Simulation summary

beta-trisilicon tetranitride (P63/m), Rh_Si center, defect charge of +1
functional: HSE
remark: its small supercell probably lowers the symmetry
minimum principal value of the onsite force-constant tensor Φ_ii of the rhodium atom: 19.4 eV/Å²
intermediate principal on-site spring constant k_mid of rhodium: 33.9 eV/Å²
Rh self-force constant along the stiffest principal axis: 45.5 eV/Å²